Computed values

## PtPd2Hg (C2/m), (010) surface, 8.7 Å film
vdW-DF-C09 results
remark: doubtful: it includes the strain energy of another functional's geometry
surface energy: 2.0 J m⁻²

## hcp Co(0001) surface (P6$_{3}$/mmc), 10.1 Å film
PW91 results
remark: doubtful: it includes the strain energy of another functional's geometry
surface energy: 2.1 J m⁻²
measured: Co (β (HCP), P63/mmc): mean surface energy 2.1 J/m²

## Ga2AlSb3 (I-4m2), (100) surface, 4.4 Å film
PBE results
surface energy: 0.4 J m⁻²

## Fe (Fm-3m), (001) surface, 6.8 Å film
PBE results
remark: doubtful
surface energy: 3.3 J m⁻²
measured: Fe (phase not stated): mean surface energy 1.95 J/m² (crystal-vapour)

## rhombohedral GaBAsSb(11$\bar{2}$0) surface (R3m), 3.8 Å film
PBEsol results
surface energy: 0.7 J m⁻²

## orthorhombic Nb$_{2}$GeSe(100) surface (Imm2), 5.2 Å film
PBE results
surface energy: 1.9 J m⁻²

## wurtzite GaP (P63mc), (10-10) surface, 13.3 Å film
LDA results
remark: doubtful: it includes the strain energy of another functional's geometry
surface energy: 0.9 J m⁻²
measured: GaP (F-43m): surface energy 0.94 J/m² ((110) face, fracture energy, fracture experiments)

## B20 CoGe (P213), (001) surface, 11.6 Å film
PBE results
surface energy: 1.3 J m⁻²

## rock salt SnTe(110) surface (Fm$\bar{3}$m), 11.3 Å film
PBE results
surface energy: 0.3 J m⁻²

## tetragonal PbFBr(100) surface (P4/nmm), 8.3 Å film
PET-MAD-S 1.6 (machine-learned potential) results
surface energy: 0.3 J m⁻²

## BaCuGaP2 (I-4m2), (100) surface, 5.9 Å film
PET-OMAD-S (machine-learned potential) results
surface energy: 0.8 J m⁻²

## hcp Re (P63/mmc), (11-20) surface, 12.4 Å film
r2SCAN results
remark: doubtful: it includes the strain energy of another functional's geometry
surface energy: 3.3 J m⁻²

## hexagonal CoPd(11$\bar{2}$0) surface (P$\bar{6}$m2), 8.0 Å film
r2SCAN results
remark: doubtful: it includes the strain energy of another functional's geometry
surface energy: 1.7 J m⁻²

## hexagonal CrSi$_{2}$(0001) surface, 10.6 Å film
PBEsol results
remark: doubtful: it includes the strain energy of another functional's geometry
surface energy: 2.2 J m⁻²

## cubic PtInGa(110) surface (F$\bar{4}$3m), 10.9 Å film
PET-OMat-S (machine-learned potential) results
surface energy: 0.7 J m⁻²

## vacancy-ordered double perovskite Rb2TeCl6 (Fm-3m), (111) surface, 6.1 Å film
PBE results
surface energy: 0.0 J m⁻²